Simulation summary

According to hybrid DFT (HSE06), the (001) Hf2ZrCN2 surface (Immm) (9.7 Å slab) has a work function Φ of 2.72 eV. According to DFT (r2SCAN), CsCuAs (C2/m) has a density of states N(E) averaged over approximately E_F ± 0.2 eV of 0.622 states/eV per atom. According to DFT (r2SCAN), a (101)-oriented slab of Ir3Si (approximately 11 Å thick, with Rh on the outermost Ir sites) has a work function Φ of 4.91 eV. According to DFT-PBEsol, a neutral cobalt-on-nickel antisite (Co_Ni) (site 1 of 2) in Co5Ni2Ga (Amm2) (32-atom simulation cell, with respect to the elemental phases) has a formation energy E_f of 0.17 eV. According to DFT-PBEsol, Sc3CAs (Cmcm) has a ΔE_f of -0.93 eV atom⁻¹. According to DFT-PBEsol, AgZnCdAlS4 (I-4) has a polycrystalline longitudinal elastic wave velocity v_l of 4.892 km/s, a speed of sound (shear waves, polycrystal) of 2.323 km/s and a θ_D^el of 280.9 K. At the r2SCAN+D3(BJ)-ATM level, the (100) CaGa4 surface (I4/mmm) (10.8 Å slab) (remark: doubtful) shows a density of states N(E) averaged over approximately E_F ± 0.2 eV of 0.338 states/eV per atom. According to PBEsol+SOC, a neutral missing indium atom (V_In) (site 2 of 2) in ordered Sc0.375In0.375Ga0.25N (P2/m) (simulation box of 32 atoms) has a maximum atom-resolved spin moment of 0.118 Bohr magnetons and a highest atom-resolved orbital moment m_L in absolute value of 0.000 Bohr magnetons. At the DFT-PBEsol level, the (010) SrRh2B2 surface (Fddd) (4.7 Å slab) (remark: doubtful) shows a density of states N(E) averaged over approximately E_F ± 0.2 eV of 0.522 states/eV per atom. At the hybrid DFT (HSE06) level, a (10-10)-oriented slab of InBiO2 (with a thickness of about 9 Å, orientation given in the ordered crystal's own axes) (remark: doubtful) shows a work function Φ of 4.24 eV. According to vdW-DF-C09, the (110) TiNiSb surface (F-43m) (6.2 Å slab) (remark: doubtful: it includes the strain energy of another functional's geometry) has a specific surface energy of 1.54 J/m^2. At the hybrid DFT (HSE06) level, mercury substituting for aluminum (Hg_Al) in Ca3Al3Si2NbO14 (P321) (1 of 6 replaced) shows a calculated max. energy gap near E_F of 3.295 eV, a calculated occupied-unoccupied gap of 1.448 eV, a total spin magnetic moment of the cell of 1 Bohr magnetons and a maximum atom-resolved spin moment of 0.262 Bohr magnetons.